time-dependent r²SCAN predicts that PtSiSb [No. 61] has a TDDFT principal electron energy-loss peak position of 19.2 eV. time-dependent r²SCAN gives CaCoRuO5 [P-1] a TDDFT principal electron energy-loss peak position of 35.7 eV. time-dependent r²SCAN gives ZnNiSi2O6 [No. 15] a TDDFT principal electron energy-loss peak position of 24.5 eV. time-dependent r²SCAN gives VMoAs2 [Pmc21] a TDDFT principal electron energy-loss peak position of 21.7 eV. time-dependent LDA gives double perovskite Ba2CaIrO6 a TDDFT principal electron energy-loss peak position of 26.4 eV. time-dependent r²SCAN predicts that BaLaMgRuO6 [No. 7] has a TDDFT principal electron energy-loss peak position of 30.0 eV. time-dependent r²SCAN predicts that NaCrP2S6 [No. 14] has a TDDFT principal electron energy-loss peak position of 19.8 eV. time-dependent r²SCAN predicts that RuSi2 [No. 64] has a TDDFT principal electron energy-loss peak position of 21.9 eV. time-dependent r²SCAN predicts that PuNiC2 [No. 38] has a TDDFT principal electron energy-loss peak position of 32.9 eV. time-dependent r²SCAN predicts that Ru2MnAl [No. 225] has a TDDFT principal electron energy-loss peak position of 26.7 eV. time-dependent r²SCAN gives nonacobalt octasulfide [No. 225] a TDDFT principal electron energy-loss peak position of 24.3 eV. time-dependent r²SCAN predicts that SrVSe3 [No. 4] has a TDDFT principal electron energy-loss peak position of 18.0 eV.